Computed values

According to r2SCAN+rVV10, orthorhombic Hf-Rh-Zn compound HfRhZn [Cmcm, no. 63] has a shear modulus of 72 GPa and a Young's modulus of 189 GPa.